CdI2-type HfS2 / r2SCAN+rVV10 / calculated electronic band gap of an unsupported layer: 1.62 eV
CsBr2F (P4/mmm) / DD-r2SCANH with spin-orbit coupling / DD-r²SCANH Eg(min. direct) − Eg(fundamental): 0.00 eV